Simulation summary

## orthorhombic TiPdGeSi [Pmn21, no. 31]
r2SCAN meta-GGA results
formation energy per atom: -0.42 eV/atom

## tetragonal Ti5Mo3 [P4/mmm, no. 123]
HSE06 hybrid DFT results
calculated electronic band gap: 0.00 eV
experimental value: Ti0.625Mo0.375 (alloy, bcc, Im-3m): band gap = 0 eV (a metal, no gap)

## tetragonal VGeS4 [I41md, no. 109]
BEEF-vdW results
calculated electronic band gap: 0.00 eV

## Heusler TiFe2Sn [Fm-3m, no. 225], +3.6% shear strain between [001] and [110]
MACE-MPA-0 (machine-learned potential) results
strain energy: 5.859 meV per atom
τ_shear: 3.796 GPa

## stannite-type Cu2CdSiTe4, +1.5% biaxial strain in the (001) plane
DFT (PBEsol) results
volume per atom: 27.6 Å³ per atom

## NbIrTiAl [F-43m], on the lattice of NbIrCuAl
HSE06 hybrid DFT results
remark: without LO-TO splitting
ω_max(Γ): 354 cm⁻¹

## rhombohedral Cu4SnSb10 [R3m, no. 160]
DFT (PBEsol) results
volume per atom: 31.2 Å³ per atom

## MoPt2Cu [Pmmm]
EAM (force field) results
volume per atom: 14.3 Å³ per atom